crystal  symmetry  case  theory  DOS near E_F (about ±0.4 eV) [states/eV per atom]
W₃V₂Ti₂  R3̄m  neutral titanium vacancy (Vac_Ti), 28-atom host supercell  SOGGA  1.253